## the reaction Mo(CH3)Cl* → Mo(CH3)* + Cl* on Mo(110)
r²SCAN+rVV10//rev-vdW-DF2 results
remark: this method puts whole depositions too far uphill
reaction energy (each species adsorbed separately): 0.27 eV

## a-Al2O3 with a surface OH coverage of 7.2 per nm², reaction SiH3Cl → SiH3* + Cl*, 1.11 nm² supercell
r²SCAN+rVV10 results
remark: not checked against measurements; a product has no bond to the surface, and might desorb; one patch of a glass that a learned potential made; the slab has a lower form
reaction energy (from the separated reactants to the adsorbed products, with the surface annealed): -1.07 eV

## a-SiO2 with a surface OH coverage of 4.1 per nm², reaction O-[C3H9Si]* + HfCp2Cl2 → O-Hf(C5H5)2Cl* + [C3H9Si]Cl (HfCp2Cl2 = dichlorobis(cyclopentadienyl)hafnium) at a full inhibitor layer of (dimethylamino)trimethylsilane (bound by SiMe3(NMe2) + H* → SiC3H9* + C2H7N; 2.8 per nm²), 1.45 nm² supercell
optB88-vdW//r²SCAN+rVV10 results
remark: not checked against measurements; one patch of a glass that a learned potential made; the slab has a lower form
reaction energy (from the separated reactants to the adsorbed products): 0.08 eV
reaction energy (from the separated reactants to the separated products): 0.34 eV

## reaction Al(C2H5)2(Cp)* → Al(C2H5)2* + (Cp)* on Al-terminated Al3Ti(110)
rev-vdW-DF2 results
remark: this method puts whole depositions too far uphill
reaction energy (each species adsorbed separately): -0.44 eV